Simulation summary

HSE06 hybrid DFT predicts that TaNiSi3 (space group Cmmm, No. 65) has a density of states within about 0.2 eV of the Fermi level of 0.393 states/eV per atom.

DFT-LDA predicts that PSb2Te4 (space group R-3m, No. 166) has a density of states within about 0.2 eV of the Fermi level of 0.532 states/eV per atom, a shear modulus (Hill average) of 13.94 GPa, a Young's modulus (Hill average) of 38.40 GPa, an elastic constant C11 of 71.57 GPa, an elastic constant C12 of 49.99 GPa and an elastic constant C13 of 40.71 GPa.